Task: estimate the r2SCAN+rVV10 result for H2O adsorbed on α-quartz SiO2(10-10) with 7.6 vicinal silanols per nm² (coverage 0.76 per nm², intact).
Answer: Bader net charge on the adsorbed molecule or its fragments 0.03 e and vacuum energy level shift on adsorption -0.11 eV

Q: What does r2SCAN+rVV10 give for SbCl₃ on clean Cu(111) (1.14 intact molecules per nm²) (remark: at best metastable, as a reacted form is lower in r2SCAN+rVV10)?
A: The Bader net charge on the adsorbed molecule or its fragments is -0.18 e and the work function shift upon adsorption is 0.34 eV.

Task: estimate the rev-vdW-DF2 result for SiCl adsorbed on (100)-oriented CoSi with Co/Si termination after predeposition of 16.2 Si atoms/nm² (slab cell with a surface area of 1.17 nm²) (remark: the surface itself rearranges; the layer rearranges into a lower form than its reference; an adsorbed state may be short-lived; the layer is metastable).
Answer: net adsorbate charge (Bader partitioning of the electron density) 0.02 e, adsorbate-induced work function change 0.35 eV and highest harmonic wavenumber of the adsorbate 512 cm⁻¹

Q: What does r2SCAN+rVV10 give for NH2 adsorbed on fluorinated wurtzite ZnO(10-10), with 11.9 F per nm² (coverage 0.75 per nm², intact) (remark: the gap nearly closes, so it's sensitive to the cell and method; the surface is metastable, as it has a lower form; a bond of the surface opens)?
A: The Bader net charge on the adsorbed molecule or its fragments is -0.45 e, the vacuum energy level shift on adsorption is -0.33 eV and the modulus of the adsorbate's Hirshfeld-projected spin magnetic moment is 0.00 Bohr magnetons.

Task: estimate the rev-vdW-DF2 result for H adatom on Ir(111) already carrying 3.9 F atoms/nm² (slab cell with a surface area of 1.03 nm²).
Answer: net adsorbate charge (Bader partitioning of the electron density) -0.01 e, adsorbate-induced work function change -0.02 eV and highest harmonic wavenumber of the adsorbate 2133 cm⁻¹

Q: What does r2SCAN+rVV10 give for SiMe3F adsorbed on β-Si3N4(0001) with 6.0 NH2 and 6.0 NH per nm² (coverage 0.67 per nm², intact)?
A: The Bader net charge on the adsorbed molecule or its fragments is -0.01 e and the vacuum energy level shift on adsorption is 0.52 eV.

Task: estimate the r2SCAN+rVV10 result for GaCl₃ on unpassivated NiAl(110) (1.08 intact molecules per nm²) (remark: at best metastable, as a reacted form is lower in r2SCAN+rVV10).
Answer: Bader net charge on the adsorbed molecule or its fragments -0.92 e and work function shift upon adsorption 0.71 eV

Task: estimate the rev-vdW-DF2 result for Al(CH₃CH(CH₂)CH₃) adsorbed on Al/Co-terminated CoAl(110).
Answer: net adsorbate charge (Bader partitioning of the electron density) 0.88 e, ΔΦ (after minus before adsorption) at one adsorbate per 0.91 nm² -0.44 eV and highest harmonic wavenumber of the adsorbate 3001 cm⁻¹

Task: estimate the rev-vdW-DF2 result for adsorbed CCHCCHO on Mo(321).
Answer: net adsorbate charge (Bader partitioning of the electron density) -2.12 e, ΔΦ (after minus before adsorption) at one adsorbate per 1.11 nm² -0.08 eV and highest harmonic wavenumber of the adsorbate 3014 cm⁻¹

Q: What does r2SCAN+rVV10 give for BCl₃ adsorbate on 4H-SiC(0001) with a complete Si–H termination layer (1.02 intact molecules per nm²)?
A: The Bader net charge on the adsorbed molecule or its fragments is -0.01 e and the vacuum energy level shift on adsorption is -0.02 eV.

Q: What does r2SCAN+rVV10 give for SiMe3(NMe2) adsorbed on a free monolayer of WSe2 (0.66 intact molecules per nm²)?
A: The Bader net charge on the adsorbed molecule or its fragments is -0.01 e and the vacuum energy level shift on adsorption is -0.18 eV.

Q: What does rev-vdW-DF2 give for CH₃O on CO-precovered Rh(111) (9.9 CO/nm²) (slab cell with a surface area of 1.01 nm²)?
A: The net adsorbate charge (Bader partitioning of the electron density) is -0.30 e, the adsorbate-induced work function change is -0.53 eV and the highest harmonic wavenumber of the adsorbate is 3084 cm⁻¹.

Task: estimate the r2SCAN+rVV10 result for hexafluoroacetylacetone (enol) adsorbed on amorphous InGaZnO4 with 6.9 OH per nm² (0.86 intact molecules per nm²) (remark: one small patch, and a learned potential made the glass; the surface is metastable, as it has a lower form; at best metastable, as a reacted form is lower in r2SCAN+rVV10; a bond of the surface opens).
Answer: Bader net charge on the adsorbed molecule or its fragments -0.29 e and vacuum energy level shift on adsorption 0.36 eV

Q: What does rev-vdW-DF2 give for cyclo[CH(SiI)CHCHCHCH] adsorbed on Si-terminated NiSi2(111)?
A: The net adsorbate charge (Bader partitioning of the electron density) is -0.98 e, the ΔΦ (after minus before adsorption) at one adsorbate per 1.15 nm² is -0.25 eV and the highest harmonic wavenumber of the adsorbate is 3108 cm⁻¹.

Q: What does r2SCAN+rVV10 give for AlMe3 adsorbed on Si0.5Ge0.5(100)-(2×1), with one H on each dimer atom (0.82 intact molecules per nm²) (remark: one random arrangement of the alloy; at best metastable, as a reacted form is lower in r2SCAN+rVV10)?
A: The Bader net charge on the adsorbed molecule or its fragments is -0.01 e and the vacuum energy level shift on adsorption is 0.27 eV.

Q: What does r2SCAN+rVV10 give for adsorbed CH₄ on a fluorinated α-Al₂O₃ (0001) surface carrying 15.3 bridging F atoms per nm² (0.73 intact molecules per nm²)?
A: The Bader net charge on the adsorbed molecule or its fragments is 0.01 e and the vacuum energy level shift on adsorption is 0.00 eV.